Computed values

the gas-phase ion-pair formation e⁻ + MoCp(allyl)(CO) → Mo(allyl)(CO)⁺ + Cp⁻ + e⁻ was studied in ωB97M-V//ωB97X-D3(BJ) (remark: not checked against measurements; a ground state's spin is unsure), where its thermochemical threshold energy at 0 K equals 9.12 eV. Within B2GP-PLYP-D3(BJ)//ωB97X-D3(BJ), the process PFBr₂(g) + e⁻ → PFBr(g) + Br⁺(g) + 2e⁻ (remark: not checked against measurements) is found to have a thermochemical threshold energy at 0 K of 14.37 eV. Within ωB97M-V//ωB97X-D3(BJ), the gas-phase ion-pair formation e⁻ + GeMe(NMe2) → Ge(NMe2)⁺ + CH3⁻ + e⁻ (remark: not checked against measurements) is found to have a thermochemical threshold energy at 0 K of 9.06 eV. dissociative electron ionisation of an isolated Al(SiH₃)Cl₂ molecule into Al(SiH₃)Cl⁺, atomic chlorine and 2 outgoing electrons was studied in B2GP-PLYP-D3(BJ)//ωB97X-D3(BJ) (remark: not checked against measurements), where its thermochemical threshold energy at 0 K equals 11.67 eV. Within PBE0-D3(BJ)//ωB97X-D3(BJ), the gas-phase dissociative electron attachment e⁻ + SnH3(tBu) → SnH2(tBu) + H⁻ (remark: not checked against measurements) is found to have a thermochemical threshold energy at 0 K of 2.49 eV. the gas-phase dissociative electron attachment e⁻ + HfH(NMe2)3 → HfH(NMe2)2 + NMe2⁻ was studied in r²SCAN-D4//ωB97X-D3(BJ) (remark: not checked against measurements), where its thermochemical threshold energy at 0 K equals 3.63 eV. Within r²SCAN-D4//ωB97X-D3(BJ), the dissociative attachment of a free electron to BClI (gas phase, products BI⁻ and Cl) (remark: not checked against measurements) is found to have a thermochemical threshold energy at 0 K of 3.31 eV. Within ωB97M-V//ωB97X-D3(BJ), the gas-phase dissociative electron attachment e⁻ + OsO3 → OsO2⁻ + O (remark: not checked against measurements) is found to have a thermochemical threshold energy at 0 K of 3.00 eV. Within B2GP-PLYP-D3(BJ)//ωB97X-D3(BJ), the gas-phase EI fragmentation Si(NH₃) + e⁻ → [NH₃]⁺ + Si + 2e⁻ (remark: not checked against measurements) is found to have a thermochemical threshold energy at 0 K of 10.96 eV. Within r²SCAN-D4//ωB97X-D3(BJ), the gas-phase dissociative ionization e⁻ + PO(OMe) → PO⁺ + OCH3 + 2 e⁻ (remark: not checked against measurements) is found to have a thermochemical threshold energy at 0 K of 12.73 eV. InF₃⁻ formation from gaseous InF₃(CO) by electron-induced dipolar dissociation with loss of CO⁺ was studied in B2GP-PLYP-D3(BJ)//ωB97X-D3(BJ) (remark: not checked against measurements), where its thermochemical threshold energy at 0 K equals 12.05 eV. the gas-phase ion-pair formation e⁻ + AsH2(iPr) → AsH2⁻ + iPr⁺ + e⁻ was studied in B2GP-PLYP-D3(BJ)//ωB97X-D3(BJ) (remark: not checked against measurements), where its thermochemical threshold energy at 0 K equals 8.62 eV. Within CCSD(T)//ωB97X-D3(BJ), the gas-phase dissociative electron attachment e⁻ + SnMe(NH2)3 → Sn(NH2)3⁻ + CH3 (remark: not checked against measurements) is found to have a thermochemical threshold energy at 0 K of 0.77 eV. Within r²SCAN-D4//ωB97X-D3(BJ), the gas-phase ion-pair formation e⁻ + aniline → Ph⁺ + NH2⁻ + e⁻ (remark: not checked against measurements) is found to have a thermochemical threshold energy at 0 K of 11.88 eV. Within PBE0-D3(BJ)//ωB97X-D3(BJ), the gas-phase electron-impact dissociative ionization e + W(PF₃)₂ → W(PF₃)⁺ + PF₃ + 2e (remark: not checked against measurements) is found to have a thermochemical threshold energy at 0 K of 8.62 eV. Within PBE0-D3(BJ)//ωB97X-D3(BJ), the process ClO₃F(g) + e⁻ → ClO₂F(g) + O⁺(g) + 2e⁻ (remark: not checked against measurements) is found to have a thermochemical threshold energy at 0 K of 16.06 eV. Within r²SCAN-D4//ωB97X-D3(BJ), the dissociative attachment of a free electron to CHClBrI (gas phase, products CClBrI⁻ and H) (remark: not checked against measurements) is found to have a thermochemical threshold energy at 0 K of 1.45 eV. the dissociative attachment of a free electron to AlH(AsH₃) (gas phase, products Al(AsH₃)⁻ and H) was studied in B2GP-PLYP-D3(BJ)//ωB97X-D3(BJ) (remark: not checked against measurements; the neutral has a lower form), where its thermochemical threshold energy at 0 K equals 2.49 eV. the gas-phase dissociative electron attachment e⁻ + SiF2(OMe) → SiF(OMe)⁻ + F was studied in CCSD(T)//ωB97X-D3(BJ) (remark: not checked against measurements), where its thermochemical threshold energy at 0 K equals 4.54 eV. Within CCSD(T)//ωB97X-D3(BJ), the gas-phase dissociative electron attachment e⁻ + MoO(NMe2) → MoO + NMe2⁻ (remark: not checked against measurements; some of this molecule's thresholds have a large triples correction) is found to have a thermochemical threshold energy at 0 K of 3.22 eV. the process CoF(OH)(g) + e⁻ → Co(OH)(g) + F⁺(g) + 2e⁻ was studied in CCSD(T)//ωB97X-D3(BJ) (remark: not checked against measurements), where its thermochemical threshold energy at 0 K equals 22.82 eV. the gas-phase dissociative ionization e⁻ + SnCl2(OEt) → SnCl(OEt) + Cl⁺ + 2 e⁻ was studied in r²SCAN-D4//ωB97X-D3(BJ) (remark: not checked against measurements), where its thermochemical threshold energy at 0 K equals 15.04 eV. the gas-phase ion-pair dissociation e⁻ + PdCl₂ → PdCl⁺ + Cl⁻ + e⁻ was studied in B2GP-PLYP-D3(BJ)//ωB97X-D3(BJ) (remark: not checked against measurements), where its thermochemical threshold energy at 0 K equals 8.45 eV. Within PBE0-D3(BJ)//ωB97X-D3(BJ), the process CF₃COF(g) + e⁻ → CF₃CO(g) + F⁺(g) + 2e⁻ (parent molecule: trifluoroacetyl fluoride) is found to have a thermochemical threshold energy at 0 K of 22.46 eV.